Computed values

Q: What does HSE06 on r2SCAN geometries give for an In atom (neighbours O at 2.06, 2.13, 2.28, 2.32 and 2.48 Å; H at 1.80 Å; nearest metal Ga at 3.01 Å; 1.8 Å from the defect) at interstitial H (charge -1; as H on metal; nearest metals In at 1.8 Å, Zn at 2.7 Å, Zn at 2.7 Å, Ga at 2.9 Å and Ga at 3.3 Å) in low-density a-InGaZnO4 (ρ = 5.24 g/cm³) (remark: such values missed their lab check, which had only other elements; a learned potential made the glass; usually not the lowest form at this charge)?
A: The C_Q(¹¹⁵In) is -252 MHz and the quadrupole asymmetry parameter η is 0.74.